Computed values

P substituting for Ni at the coincidence interface of Si-terminated NiSi2(111) with O-terminated α-quartz SiO2(0001) (most stable site, one solute atom per 0.88 nm², matched at 7:4 surface cells, rotated by 19.1°, SiO2 strained by 2.4% and 2.4%) was studied in r2SCAN (remark: an idealized interface, with no sites tried inside the SiO2; the partner has distorted), where its solute-to-nearest-Si distance for the P solute equals 2.18 Å, its solute-to-nearest-O distance for the P solute equals 2.77 Å, its QTAIM charge of the P solute equals -1.55 e and its volume of the Voronoi polyhedron around the P solute equals 18.1 Å^3. P substituting for Si at the coincidence interface of C54 TiSi2(001) with two sheets of graphene (most stable site, one solute atom per 0.59 nm², matched at 1:4 surface cells, rotated by 0.1°, graphene strained by -2.8% and -3.4%, with a the shortest axis and c the longest) was studied in r2SCAN+rVV10 (remark: an idealized interface, with no sites tried inside the graphene), where its solute-to-nearest-Si distance for the P solute equals 2.30 Å, its solute-to-nearest-Ti distance for the P solute equals 2.42 Å, its QTAIM charge of the P solute equals -1.23 e and its volume of the Voronoi polyhedron around the P solute equals 18.6 Å^3.